Calculated properties

At the DFT (r2SCAN) level, tetragonal Pb4SSe2Te in No. 121 shows a density of 5.832 g/cm³, a mean distance to the nearest neighbour of 2.920 Å, a lattice constant a of 6.879 Å, a lattice constant c of 13.79 Å and a mean distance from the Pb site to its 4 nearest neighbours of 2.985 Å.
At the RPA@r2SCAN level, rhombohedral Ti3MoB4 in No. 166 shows a formation energy of -0.39 eV per atom.
At the DFT (PBEsol) level, orthorhombic ordered Mg0.25Cd0.75O in No. 65 (Imma ordered phase) shows a volume of 12.1 Å³ per atom.
According to SevenNet-l3i5 (machine-learned potential), orthorhombic ordered Cd0.2Zn0.8O in No. 71 (+4.5% [010] uniaxial strain) has a volume of 11.1 Å³ per atom.
At the HSE06+D3(BJ) level, triclinic C8H7ClO2Ru in No. 2 (+1% (001) biaxial strain) (remark: doubtful) shows a hole mass (harmonic mean over directions) of 9.134 m_e.
According to DFT (LDA), tetragonal FeI4 in No. 121 has a density of states within about 0.2 eV of the Fermi level of 0.791 states/eV per atom, a spin polarisation near the Fermi level of 84.68 % and a largest spin moment on one atom of 3.380 μB.
At the SG4 level, monoclinic Y6CP2S3 in No. 12 shows a volume of 20.3 Å³ per atom.
At the r2SCAN+D3(BJ) level, monoclinic InGa5Te3Se3 in No. 8 (pressure: 0.5 GPa) shows a lattice constant a of 16.91 Å, a lattice constant b of 3.956 Å, a lattice constant c of 10.28 Å, a density of 5.370 g/cm³, a mean distance to the nearest neighbour of 2.508 Å and a shortest distance from Te to its first shell of neighbours of 2.629 Å.